{"formula": "zinc metasilicate", "sg": "C2/m, no. 12", "xc": "rigid-ion Morse (force field)", "remark": "doubtful: it relaxed to a cell whose proportions differ from the given one's by over 8%", "maximum zone-centre phonon frequency ω_max of the modelled cell [cm⁻¹]": 967.4}
{"formula": "PbSb2Te4", "case": "sheet, two layers, parallel, Te over Sb", "xc": "HSEsol", "CBM depth below vacuum [eV]": 4.4}
{"formula": "tungsten mononitride", "sg": "P63/mmc, no. 194", "xc": "PBEsol", "enthalpy of formation [eV atom⁻¹]": -0.4, "measured": "WN (phase not stated): formation enthalpy -24 kJ/mol"}
{"formula": "anatase HfO2", "sg": "I41/amd", "xc": "PBE", "⟨ε∞⟩": 4.080, "measured": "HfO2 (phase not stated): electronic permittivity 4 (from refractive index squared)"}
{"formula": "WSeTe", "case": "sheet, two layers, parallel, Te over a hollow", "xc": "r²SCAN", "computed minimum direct band gap [eV]": 1.048}
{"formula": "PdNiGeSi", "sg": "Pm, no. 6", "xc": "PET-OMat-S (machine-learned potential)", "G_VRH [GPa]": 51.65, "aggregate Young's modulus Y (VRH) [GPa]": 137.4, "polycrystalline Poisson's ratio ν (Hill average)": 0.330, "longitudinal sound velocity vl (polycrystalline) [km s⁻¹]": 5.150, "transverse elastic wave velocity in the polycrystal [km s⁻¹]": 2.592, "Debye temperature derived from elastic moduli [K]": 356.1}
{"formula": "NaAgAu2O2", "sg": "Cmme, no. 67", "case": "2 + 2 superlattice", "xc": "AM05", "average electron effective mass [m_e]": 1.31}
{"formula": "rock-salt aluminium phosphide", "xc": "PBE", "density of states N(E) averaged over approximately EF ± 0.4 eV [states/eV per atom]": 0.312}
{"formula": "TiSiGe2", "sg": "P-4m2, no. 115", "xc": "PET-MAD-S 1.6 (machine-learned potential)", "enthalpy of formation [eV atom⁻¹]": 0.3}
{"formula": "VWGe2Si2", "sg": "Cmmm, no. 65", "xc": "PBE", "density of states N(E) averaged over approximately EF ± 0.4 eV [states/eV per atom]": 0.345}
{"formula": "NaLiMgGeO4", "sg": "C2/m, no. 12", "case": "2 + 2 superlattice", "xc": "mBJ", "average electron effective mass [m_e]": 0.52}
{"formula": "ScInGa2O6", "sg": "P-6m2, no. 187", "case": "2 + 2 superlattice", "xc": "LDA", "atomic volume [Å3/atom]": 11}